First-principles data

harmonic transition-state theory on rev-vdW-DF2 predicts that the reaction Al(CH3)2* + MoF6* → Al(CH3)2F* + MoF5* on Mo(111) (remark: this method missed its lab check on barriers; a lower minimum lies just before the saddle) has a log10 of the forward rate constant in s⁻¹ (200 °C, per site at unit coverages) of 13.0, a log10 of the forward rate constant in s⁻¹ (300 °C, per site at unit coverages) of 13.1 and a log10 of the forward rate constant in s⁻¹ (400 °C, per site at unit coverages) of 13.1. harmonic transition-state theory on RPBE//rev-vdW-DF2 gives the CCHCHCCCH2CH2CO* fragmentation step giving CCH2CH2CO* + CCHCHC* on an Ru(0001) slab a log10 of the forward rate constant in s⁻¹ (200 °C) of 7.1, a log10 of the forward rate constant in s⁻¹ (300 °C) of 8.1, a log10 of the forward rate constant in s⁻¹ (400 °C) of 8.8 and a log10 of the backward rate constant in s⁻¹ (300 °C, per site at unit coverages) of 1.3. harmonic transition-state theory on rev-vdW-DF2 gives *RhCl(CO)2 → *Rh(CO)2 + *Cl on Rh(111) predosed with chlorine to 3.0 atoms nm⁻² (A = 1.01 nm²) (remark: this method missed its lab check on clean surfaces' barriers; may be too fast, as any rise to the separated fragments isn't counted) a log10 of the forward rate constant in s⁻¹ (200 °C) of 7.8, a log10 of the forward rate constant in s⁻¹ (300 °C) of 8.6, a log10 of the forward rate constant in s⁻¹ (400 °C) of 9.2 and a log10 of the reaction probability per collision from the gas (300 °C, if the layer doesn't block it) of 0.0.